Al3Pt4Sc(11-20) surface (R-3m), 4.3 Å thin film
functional: HSE12s
calculated band-gap energy: 0.00 eV

Li6TaNb4VCo6Al6 (P1)
functional: HSE06
calculated band-gap energy: 0.59 eV

O5Ru2 (C2/c), N at the O position (N_O) (site 3 of 3), 1 out of 20
functional: LDA
remark: doubtful: it includes the strain energy of another functional's geometry
substitution energy: 2.68 eV

Hf3S2SeTe3, neutral Se vacancy defect (Vac_Se) in a sheet, cell size N_atoms = 36
functional: r²SCAN+D3(BJ)
remark: doubtful
net μ_spin per cell: 0.500 μ_B
maximum atom-resolved spin moment: 0.031 μ_B

AgCu (P4/nmm)
functional: vdW-DF-C09
DOS near EF (about ±0.2 eV): 0.290 states/eV per atom

KRuTeO6 (P312), (11-20) surface, 10.4 Å film
functional: r2SCAN
remark: not the ground state
magnetic moment per atom: 0.22 μB per atom

HfZnZr4 (P4/mmm)
functional: optB88-vdW
remark: doubtful: it includes the strain energy of another functional's geometry
formation energy per atom: -0.07 eV per atom

Ga5InSSe5 (Cm), neutral Se vacancy defect (Vac_Se) (site 1 of 5), pure-element reservoirs, 36-atom supercell
functional: PET-OMAD-S+D3(BJ) (machine-learned potential)
E_f: 2.76 eV

AlCu7 (Fm-3m), Zn at the Al position (Zn_Al), 1 out of 4
functional: r2SCAN
lattice parameter a: 7.218 Å
average bond length at the dopant site (12 nearest neighbors): 2.552 Å
per-atom volume change ΔV/V0: -0.289 %

ScZrS (P4/nmm)
functional: PBEsol
formation energy per atom: -1.27 eV per atom

As2PtY2 (P63mc)
functional: PET-OMAD-S (machine-learned potential)
remark: without LO-TO splitting
top zone-centre optical mode: 242 cm⁻¹

CdO4U(010) surface (Cmmm), 3.5 Å thin film
functional: r2SCAN
calculated lowest direct bandgap: 2.292 eV

HfAuAl (F-43m), neutral Hf-on-Al antisite, 48-atom cell, from the pure elements
functional: WC
remark: doubtful: it includes the strain energy of another functional's geometry
E_f: 2.94 eV

nickel monosilicide (Pmmn), In at the Si position (In_Si), 1 out of 16
functional: PBEsol
substitution energy: 1.68 eV

Mg4Pt2PdAu (R-3m), Ag substituting for Pt, 1 in 8
functional: HSE06
substitution energy: 1.48 eV

RuTaZr (I4mm)
functional: PBEsol
remark: without LO-TO splitting
top zone-centre optical mode: 229 cm⁻¹

MoP2Ti2 (P4/mbm)
functional: HSE06
stiffness matrix element C33: 309.6 GPa
stiffness matrix element C44: 130.5 GPa
Hill-averaged Poisson ratio: 0.249
aggregate compressional wave velocity VP: 7.612 km s⁻¹
transverse sound velocity vt of the polycrystalline aggregate: 4.397 km s⁻¹
ΘD (elastic): 605.3 K

AlTi2 (P-62m), neutral Ti vacancy defect (Vac_Ti) (next to 6 Al and 6 Ti), Al-rich case, periodic cell with 36 atoms
functional: r2SCAN
E_f: 2.60 eV

GaAl2As3 (Cmc21), (010) surface, 10.4 Å film
functional: r2SCAN
valence band maximum below the vacuum level: 5.44 eV

Hf4NbC5 (C2/m), Zr substituting for Hf (site 1 of 2), 1 in 12
functional: HISS
DOS near EF (about ±0.4 eV): 0.143 states/eV per atom

La2OS2, (010)-oriented slab, ~8 Å thick, indexed on the ordered crystal's axes
functional: PBEsol+D3(BJ)
valence band maximum below the vacuum level: 4.78 eV

AlTa6Ti8(0001) surface (R-3), 11.2 Å thin film
functional: EAM (force field)
surface energy: 1.34 J m⁻²

Ga6RhY2 (P-3), neutral Y vacancy defect (Vac_Y), pure-element reservoirs, 27-atom supercell
functional: r²SCAN+SOC
E_f: 2.95 eV

UCu2P2O10 (C2/m), N substituting for O (site 4 of 4), 1 in 20
functional: PBEsol
calculated maximum gap around the Fermi energy: 0.712 eV
calculated electronic gap between occupied and empty levels: 0.398 eV

CrB-type scandium monosilicide, Be at the Si position (Be_Si), with 3.12% beryllium
functional: r2SCAN
lattice parameter a: 3.992 Å
unit cell dimension b: 9.890 Å
c: 3.661 Å
average bond length at the dopant site (2 nearest neighbors): 2.258 Å
per-atom volume change ΔV/V0: -0.107 %

AgCu2Al2 (P4/mbm)
functional: PBEsol
mean atomic volume: 14.0 Å³/atom

AuMgO6Se2 (P-1), neutral O vacancy defect (Vac_O) (2-fold site), pure-element reservoirs, 30-atom supercell
functional: PBEsol
remark: doubtful: it relaxed to a cell whose proportions differ from the given one's by over 8%
E_f: 1.71 eV

Zr5Sn3 (P63/mcm), Cd substituting for Sn, 1 in 12
functional: HSE06
remark: doubtful: it includes the strain energy of another functional's geometry
substitution energy: 1.74 eV

A15 GeMo3, In at the Mo position (In_Mo), 1 out of 24
functional: LDA
DOS near EF (about ±0.4 eV): 0.548 states/eV per atom

Mo2S3Te5W2 (P3m1)
functional: vdW-DF2
calculated electronic gap between occupied and empty levels: 0.000 eV

PdTa8(100) surface (I4/mmm), 19.3 Å thin film
functional: r2SCAN
DOS near EF (about ±0.2 eV): 0.875 states/eV per atom

BaCaCdSb2 (Cmc21)
functional: HSE12s
calculated band-gap energy: 0.74 eV